Calculations on CoMgNi$_{3}$Sc [R3m] with DFT (PBEsol) yield a bulk modulus B$_{0}$ of 149 GPa.
Calculations on CrB-type SrSi [Cmcm] with DFT (PBEsol) yield a bulk modulus B$_{0}$ of 47 GPa.
With DFT (PBEsol), we obtain for Hf2ZrN [Cmmm] a bulk modulus B$_{0}$ of 145 GPa.
With DFT (PBEsol), we obtain for Mg5Ag3 [Cmmm] a bulk modulus B$_{0}$ of 61 GPa.
With HISS, we obtain for CaF$_{6}$MgRb$_{2}$ [Fm-3m] a bulk modulus B$_{0}$ of 63 GPa.
Calculations on CuHgLiS$_{4}$Sn [I-4] with MACE-MPA-0 (machine-learned potential) yield a bulk modulus B$_{0}$ of 44 GPa.
With rVV10, we obtain for Sn2GeSe6 [R-3] a bulk modulus B$_{0}$ of 35 GPa.
Calculations on Fe4HfSi3 [P4/mmm] with DFT (PBEsol) yield a bulk modulus B$_{0}$ of 243 GPa.
Calculations on Mg$_{4}$O$_{5}$Zn [Immm] with DFT (PBEsol) yield a bulk modulus B$_{0}$ of 166 GPa.
Calculations on CaGeNi$_{4}$P$_{2}$ [P4/mmm] with PET-OMat-S (machine-learned potential) yield a bulk modulus B$_{0}$ of 125 GPa.
Calculations on BaSr2CaSe4 [P2/m] with PET-MAD-S 1.6+D3(BJ) (machine-learned potential) yield a bulk modulus B$_{0}$ of 46 GPa.
With PET-OMat-S (machine-learned potential), we obtain for ZnIn2SnP4 [I-42m] a bulk modulus B$_{0}$ of 61 GPa.